## trigonal Ni2Al3 (P-3m1, No. 164), O at a vacancy of Ni near Ni on Al's site, substituting one 2d Al atom
RPBE results
remark: not checked against measurements
formation energy relative to that of interstitial O next to a vacancy of Al, vacancy on the 2d Al site: -0.62 eV